Computed values

- Ru(101̄0) (clean surface), reaction MoO2Cl2 → MoO2Cl* + Cl* at a full inhibitor layer of aniline (bound by aniline → C6H6N* + ½ H2; 3.3 per nm²), less one molecule per cell,, 0.92 nm² cell, gas at 10 Pa: transition-state theory on rev-vdW-DF2//r2SCAN+rVV10 (remark: not checked against measurements; from a constrained structure, not a true saddle; its electronic state is in doubt; r2SCAN+rVV10's magnetism here may be an artefact; the product can fall back, so it assumes a further step that takes 1 s; with estimated vibrations) log₁₀ of the net reaction rate per surface site (s⁻¹) at 250 °C, side reactions ignored -4.3, log₁₀ of the net reaction rate per surface site (s⁻¹) at 400 °C, side reactions ignored -3.3, log₁₀ of the net reaction rate per surface site (s⁻¹) at 550 °C, side reactions ignored -3.8
- W(110) (clean surface), reaction [C3H2N2]H* + MoCl5 → [C3H2N2]MoCl4* + HCl at a full inhibitor layer of imidazole (bound by imidazole → C3H3N2* + ½ H2; 6.1 per nm²), 1.48 nm² cell, gas at 10 Pa: transition-state theory on r2SCAN+rVV10 (remark: not checked against measurements; each molecule is taken to wait as the bound ion; from a constrained structure, not a true saddle; the adsorbed precursor is ionized, so this holds only at about one per cell; with estimated vibrations) log₁₀ of the net reaction rate per surface site (s⁻¹) at 250 °C, side reactions ignored -6.8, log₁₀ of the net reaction rate per surface site (s⁻¹) at 400 °C, side reactions ignored -2.8, log₁₀ of the net reaction rate per surface site (s⁻¹) at 550 °C, side reactions ignored -0.2
- Cu(111) (clean surface), reaction [C4H9S]* + Ru(chd)(CO)3 → [C4H9S]Ru(chd)(CO)2* + CO (Ru(chd)(CO)3 = tricarbonyl(1,3-cyclohexadiene)ruthenium) at a full inhibitor layer of butanethiol (bound by BuSH → C4H9S* + ½ H2; 6.1 per nm²), less one molecule per cell,, 1.48 nm² cell, gas at 10 Pa: transition-state theory on optB88-vdW//r2SCAN+rVV10 (remark: not checked against measurements; from a constrained structure, not a true saddle; the final products' energy is unknown; with estimated vibrations) log₁₀ of the net reaction rate per surface site (s⁻¹) at 150 °C, side reactions ignored -30.7, log₁₀ of the net reaction rate per surface site (s⁻¹) at 250 °C, side reactions ignored -25.2, log₁₀ of the net reaction rate per surface site (s⁻¹) at 350 °C, side reactions ignored -21.4
- TiN(100) (clean surface), reaction [C6H4N3]* + Mo(CO)6 → [C6H4N3]Mo(CO)5* + CO at a full inhibitor layer of benzotriazole (bound by benzotriazole → C6H4N3* + ½ H2; 5.0 per nm²), 1.78 nm² cell, gas at 10 Pa: transition-state theory on r2SCAN+rVV10 (remark: not checked against measurements; from a constrained structure, not a true saddle; the final products' energy is unknown; with estimated vibrations) log₁₀ of the net reaction rate per surface site (s⁻¹) at 150 °C, side reactions ignored -73.9, log₁₀ of the net reaction rate per surface site (s⁻¹) at 250 °C, side reactions ignored -60.1, log₁₀ of the net reaction rate per surface site (s⁻¹) at 350 °C, side reactions ignored -50.8
- Si₀.₅Ge₀.₅(100) with Si–Ge dimers each carrying OH on the Si and H on the Ge, the OH alternating sides along the row, reaction O-H* + Hf(NMe2)4 → O-Hf(NMe2)3* + HNMe2 (Hf(NMe2)4 = tetrakis(dimethylamido)hafnium), 1.22 nm² cell, gas at 10 Pa: transition-state theory on optB88-vdW//r2SCAN+rVV10 (remark: r2SCAN+rVV10 missed its lab check on sticking probabilities; an upper limit; no saddle was found; one random arrangement of the alloy) log₁₀ of the net reaction rate per surface site (s⁻¹) at 150 °C, side reactions ignored 4.1, log₁₀ of the net reaction rate per surface site (s⁻¹) at 250 °C, side reactions ignored 4.1, log₁₀ of the net reaction rate per surface site (s⁻¹) at 350 °C, side reactions ignored 4.0, log₁₀ of the net reaction rate per surface site (s⁻¹) at 450 °C, side reactions ignored 4.0
- native cobalt oxide, modelled as wurtzite CoO(0001) with 5.7 bridging OH/nm², reaction O-[C6H11]* + MoCl5 → O-MoCl4* + [C6H11]Cl* at a full inhibitor layer of 3-hexyne (bound by hexyne + H* → C6H11*; 2.8 per nm²), 1.40 nm² cell, gas at 10 Pa: transition-state theory on optB88-vdW//r2SCAN+rVV10 (remark: not checked against measurements; a higher saddle may lie on the way; a product has no bond to the surface, and might desorb; a surface atom is drawn up, over an unknown barrier; an unconfirmed saddle; its electronic state is in doubt; other bonds change too; the adsorbed precursor is ionized, so this holds only at about one per cell; this method nearly closes the oxide's gap; with estimated vibrations) log₁₀ of the net reaction rate per surface site (s⁻¹) at 250 °C, side reactions ignored -15.4, log₁₀ of the net reaction rate per surface site (s⁻¹) at 400 °C, side reactions ignored -12.1, log₁₀ of the net reaction rate per surface site (s⁻¹) at 550 °C, side reactions ignored -10.0
- NH₂/NH-terminated amorphous Si₃N₄ (4.3 NH₂/nm², 4.3 NH/nm²), reaction N-[C6H12BO2]* + HfCl4 → N-HfCl3* + [C6H12BO2]Cl at a full inhibitor layer of pinacolborane (bound by HBpin + H* → BC6H12O2* + H2; 1.7 per nm²), 1.16 nm² cell, gas at 10 Pa: transition-state theory on rev-vdW-DF2//r2SCAN+rVV10 (remark: not checked against measurements; an unconfirmed saddle; its edge-sharing tetrahedra may be unusually reactive; one patch of a glass that a learned potential made; the slab has a lower form; with estimated vibrations) log₁₀ of the net reaction rate per surface site (s⁻¹) at 150 °C, side reactions ignored -7.3, log₁₀ of the net reaction rate per surface site (s⁻¹) at 250 °C, side reactions ignored -4.8, log₁₀ of the net reaction rate per surface site (s⁻¹) at 350 °C, side reactions ignored -4.2
- Ge(100)-(2×1) with two H per dimer, one on each dimer atom, reaction Ge-H* + Ru(tmm)(CO)3 → Ge-Ru(CO)3(tmm·H)* (Ru(tmm)(CO)3 = tricarbonyl(trimethylenemethane)ruthenium), 1.28 nm² cell, gas at 10 Pa: transition-state theory on r2SCAN+rVV10 (remark: this method missed its lab check on sticking probabilities) log₁₀ of the net reaction rate per surface site (s⁻¹) at 150 °C, side reactions ignored -12.3, log₁₀ of the net reaction rate per surface site (s⁻¹) at 250 °C, side reactions ignored -9.8, log₁₀ of the net reaction rate per surface site (s⁻¹) at 350 °C, side reactions ignored -8.1, log₁₀ of the net reaction rate per surface site (s⁻¹) at 450 °C, side reactions ignored -7.1
- amorphous SiO2 with 4.1 OH per nm², reaction O-[C3H9Si]* + GaMe3 → O-GaMe2* + [C3H9Si]Me (GaMe3 = trimethylgallium) at a full inhibitor layer of (dimethylamino)trimethylsilane (bound by SiMe3(NMe2) + H* → SiC3H9* + C2H7N; 2.8 per nm²), 1.45 nm² cell, gas at 10 Pa: transition-state theory on ωB97M-V//r2SCAN+rVV10 (remark: not checked against measurements; one patch of a glass that a learned potential made; the slab has a lower form; with estimated vibrations) log₁₀ of the net reaction rate per surface site (s⁻¹) at 150 °C, side reactions ignored -22.1, log₁₀ of the net reaction rate per surface site (s⁻¹) at 250 °C, side reactions ignored -18.5, log₁₀ of the net reaction rate per surface site (s⁻¹) at 350 °C, side reactions ignored -16.0
- bare amorphous HfO2, reaction MoO2Cl2 → MoO2Cl* + Cl* at a full inhibitor layer of aniline (bound by aniline → C6H6N* + H*; 1.7 per nm²), 1.19 nm² cell, gas at 10 Pa: transition-state theory on rev-vdW-DF2//r2SCAN+rVV10 (remark: not checked against measurements; from a constrained structure, not a true saddle; in the adsorbed product the ligand only bridges to the surface; no saddle was found; one patch of a glass that a learned potential made; the product can fall back, so it assumes a further step that takes 1 s; with estimated vibrations) log₁₀ of the net reaction rate per surface site (s⁻¹) at 250 °C, side reactions ignored -5.7, log₁₀ of the net reaction rate per surface site (s⁻¹) at 400 °C, side reactions ignored -7.4, log₁₀ of the net reaction rate per surface site (s⁻¹) at 550 °C, side reactions ignored -8.4
- amorphous Al₂O₃ surface with an OH density of 7.2 nm⁻², reaction O-H* + Si3H8 → O-SiH(SiH3)2* + H2, 1.11 nm² cell, gas at 10 Pa: transition-state theory on HSE06-D3(BJ)//r2SCAN+rVV10 (remark: r2SCAN+rVV10 missed its lab check on sticking probabilities; a higher saddle may lie on the way; an unconfirmed saddle; an upper limit; from a constrained structure, not a true saddle; includes a surface proton's move; one patch of a glass that a learned potential made; other bonds change too; the slab has a lower form) log₁₀ of the net reaction rate per surface site (s⁻¹) at 150 °C, side reactions ignored -3.9, log₁₀ of the net reaction rate per surface site (s⁻¹) at 250 °C, side reactions ignored -3.5, log₁₀ of the net reaction rate per surface site (s⁻¹) at 350 °C, side reactions ignored -3.2, log₁₀ of the net reaction rate per surface site (s⁻¹) at 450 °C, side reactions ignored -3.0
- amorphous MoO3 with 4.1 OH per nm² (a model of molybdenum's native oxide), carrying the product of O-H* + Ru(EtCp)(NC4H4) → O-Ru(EtCp)* + pyrrole, reaction Ru(EtCp)* + H2 → RuH(EtCp)* + H* (with that H on an atom that held the fragment), 1.46 nm² cell, gas at 10 Pa: transition-state theory on optB88-vdW//r2SCAN+rVV10 (remark: not checked against measurements; from a constrained structure, not a true saddle; one patch of a glass that a learned potential made; the precursor's own reaction is doubtful; the product can fall back, so it assumes a further step that takes 1 s; with estimated vibrations) log₁₀ of the net reaction rate per surface site (s⁻¹) at 150 °C, side reactions ignored -11.7, log₁₀ of the net reaction rate per surface site (s⁻¹) at 250 °C, side reactions ignored -11.4, log₁₀ of the net reaction rate per surface site (s⁻¹) at 350 °C, side reactions ignored -11.2, log₁₀ of the net reaction rate per surface site (s⁻¹) at 450 °C, side reactions ignored -11.1
- Mo(110) (clean surface), reaction ZnEt2 → ZnEt* + Et* (ZnEt2 = diethylzinc) at a full inhibitor layer of butanethiol (bound by BuSH → C4H9S* + ½ H2; 5.9 per nm²), 1.54 nm² cell, gas at 10 Pa: transition-state theory on optB88-vdW//r2SCAN+rVV10 (remark: not checked against measurements; from a constrained structure, not a true saddle; the inhibitors move aside, over an unknown barrier; the product can fall back, so it assumes a further step that takes 1 s; the top may be a constrained point on the way into the layer; with estimated vibrations) log₁₀ of the net reaction rate per surface site (s⁻¹) at 150 °C, side reactions ignored -22.5, log₁₀ of the net reaction rate per surface site (s⁻¹) at 250 °C, side reactions ignored -20.8, log₁₀ of the net reaction rate per surface site (s⁻¹) at 350 °C, side reactions ignored -19.6
- Si(100)-(2×1) with two Cl per dimer, one on each dimer atom, reaction RuO4 → RuO3* + O* (opening one of the surface's Si-Si bonds, with one of its O inserted into a bond of the surface), 1.18 nm² cell, gas at 10 Pa: transition-state theory on optB88-vdW//r2SCAN+rVV10 (remark: r2SCAN+rVV10 missed its lab check on sticking probabilities; a higher saddle may lie on the way; a lower, reacted state exists; a structure isn't fully relaxed; other bonds change too; the product isn't quite the equation's) log₁₀ of the net reaction rate per surface site (s⁻¹) at 150 °C, side reactions ignored 4.3, log₁₀ of the net reaction rate per surface site (s⁻¹) at 250 °C, side reactions ignored 4.3, log₁₀ of the net reaction rate per surface site (s⁻¹) at 350 °C, side reactions ignored 4.2, log₁₀ of the net reaction rate per surface site (s⁻¹) at 450 °C, side reactions ignored 4.2